We ran DFT-PBEsol on a neutral Na-on-Li antisite defect in Nb2LiNaO6 (space group R3) (40-atom cell, chemical potentials of the pure elements) and found that its E_f is 0.4 eV.
When a neutral vacancy on the In sublattice in ordered In0.5Ga0.5N (space group P-4m2) (32-atom cell, chemical potentials of the pure elements) is calculated with PBE+D3(BJ) (remark: doubtful: it includes the strain energy of another functional's geometry), the E_f is 5.6 eV.
We ran SevenNet-l3i5 (machine-learned potential) on a neutral vacancy on the O sublattice (4-fold site) in hexagonal lanthana (space group P-3m1) (in the lanthanum-rich limit, using a cell of 30 atoms) and found that its E_f is 0.6 eV.
We ran DFT (LDA) on a neutral vacancy on the C sublattice (next to 3 Mo and 1 Si) in MoWSi2C4 (space group P3m1) (32-atom cell, chemical potentials of the pure elements) (remark: doubtful: it includes the strain energy of another functional's geometry) and found that its E_f is 0.8 eV.